Simulation summary

At the HISS level, the (10-10) surface of Ta2Mn3Si (space group P63/mmc) (8.3 Å film) (remark: doubtful: the cells may be in different spin or electronic states, so their differences needn't come from the stated change) shows a total magnetic moment per atom of 1.3 μB/atom.
According to optB88-vdW, Ga₅Ni (space group I4/mcm) (remark: doubtful) has an electronic DOS in a window of about ±0.4 eV centered on the Fermi energy of 0.266 states/eV per atom.
According to HISS, the (10-11) surface of Li2ZrF6 (space group P-31m) (6.3 Å film) has a calculated band gap of 10.2 eV.
At the evGW0@r²SCAN level, a neutral sulfur-on-selenium antisite defect (SSe) (site 1 of 7) in Sn₃ZrSSe₇ (space group P1) (24-atom simulation cell) (remark: doubtful) shows a calculated maximum gap around the Fermi energy of 0.571 eV and a calculated highest occupied to lowest unoccupied eigenvalue gap of 0.571 eV.
According to rVV10, tin substituting for tellurium (SnTe) (site 1 of 3) in 1T'-TaTe₂ (space group C2/m) (Sn doping level: 2.78%) has an electronic DOS in a window of about ±0.4 eV centered on the Fermi energy of 0.457 states/eV per atom.
According to LDA, the (001) face of Co₄Ir (space group I4/mmm) (film 8.5 angstroms in thickness) (remark: doubtful: it includes the strain energy of another functional's geometry) has a surface energy σ of 3.6 J m-2.
According to HISS, vanadium substituting for titanium in Al₁₆Rh₇Ti₆ (space group Fm-3m) (site fraction 1/6) has an electronic DOS in a window of about ±0.4 eV centered on the Fermi energy of 0.293 states/eV per atom.
According to LDA, the (100) face of Ga₂Zr₂Hf (space group P4/mbm) (film 10.8 angstroms in thickness) has an electronic DOS in a window of about ±0.2 eV centered on the Fermi energy of 1.281 states/eV per atom.
According to HSE06, CdPb₂Se₂Te (space group Immm) has a calculated band gap of 0.2 eV.
According to r²SCAN+rVV10, a neutral molybdenum-on-aluminum antisite defect (MoAl) in MoAl₂Sr₃O₉ (space group P-3m1) (45-atom simulation cell) has a M_tot per cell of 3 μ_B and a max. atomic spin moment ms of 0.729 μ_B.
According to PBEsol, HfZr5GaSb2 (space group Amm2) has an electronic DOS in a window of about ±0.4 eV centered on the Fermi energy of 0.467 states/eV per atom, a Hill shear modulus of 64.17 GPa, a Young's modulus E in the Hill approximation of 164.1 GPa, a maximum phonon frequency at Γ (simulation cell) of 270.3 cm⁻¹, a ΔE_mix vs. P-62m Hf₆GaSb₂ and P-62m Zr₆GaSb₂ of -13.89 meV per atom and a Voigt-Reuss-Hill Poisson ratio ν_VRH of 0.279.
At the optB86b-vdW level, the (11-20) face of CuNi₃Ti₂ (space group P-3m1) (film 4.1 angstroms in thickness) shows an electronic DOS in a window of about ±0.2 eV centered on the Fermi energy of 0.992 states/eV per atom.
At the HSE06 level, the (11-20) face of AuCa₂O₂Br (space group R-3m) (film 3.8 angstroms in thickness) shows a mean distance to the closest neighbouring atom of 2.198 Å, a film thickness t from the outermost nuclear positions of 2.391 Å and a smallest interatomic separation of 1.993 Å.
According to LDA+U, antimony substituting for titanium (SbTi) in monoclinic TiBa₂O₄ (site fraction 1/4) has a calculated maximum gap around the Fermi energy of 1.727 eV and a calculated highest occupied to lowest unoccupied eigenvalue gap of 0.189 eV.
At the r²SCAN level, the (100) face of Ir₂RhTe₆ (space group C2/m) (film 10.0 angstroms in thickness) shows a work function of 4.8 eV.
At the r²SCAN+D3(BJ) level, a neutral palladium vacancy (Vac_{Pd}) in PdRuV₆ (space group Pm-3) (32-atom simulation cell) shows an electronic DOS in a window of about ±0.4 eV centered on the Fermi energy of 0.970 states/eV per atom.